Computed values

MS0 gives a neutral vacant Zr site in ZrTiCu2Si4 [P4mm] (32 atoms per supercell, pure elements as reference) (remark: doubtful: it includes the strain energy of another functional's geometry) a defect formation energy of 4.57 eV.
LDA predicts that a neutral Te vacancy (next to 3 Hg and 1 Zn) in HgZn3STe3 [P3m1] (32-atom cell, from the pure elements) (remark: doubtful: it includes the strain energy of another functional's geometry) has a defect formation energy of 1.69 eV.
r²SCAN gives a neutral H interstitial in CoSe [P-3m1] (36-atom supercell, Co-rich conditions) (remark: doubtful: it includes the strain energy of another functional's geometry) a defect formation energy of 0.58 eV.
HSE06 gives a neutral vacant Sc site (site 2 of 5) in YSc5AlN7 [Cm] (28 atoms per supercell, pure elements as reference) (remark: doubtful: it includes the strain energy of another functional's geometry) a defect formation energy of 11.09 eV.
SOGGA11 predicts that a neutral Ga-on-Mo antisite defect in Hf2MoGa5 [I4/mmm] (32 atoms per supercell, pure elements as reference) (remark: doubtful: it includes the strain energy of another functional's geometry) has a defect formation energy of -0.88 eV.
PET-OMat-S (machine-learned potential) gives a neutral vacant Hg site (site 1 of 2) in Hg2Zn5S6Te [R3m] (42 atoms per supercell, pure elements as reference) a defect formation energy of 1.59 eV.
PBEsol predicts that a neutral vacant Li site (site 2 of 2) in LiFeO3 [P1] (30 atoms per supercell, pure elements as reference) (remark: not the ground state) has a defect formation energy of 4.08 eV.
PET-MAD-S 1.6 (machine-learned potential) gives a neutral Se-on-In antisite defect (5-fold site) in In3Se2 [Fdd2] (30-atom supercell, In-rich conditions) a defect formation energy of 0.29 eV.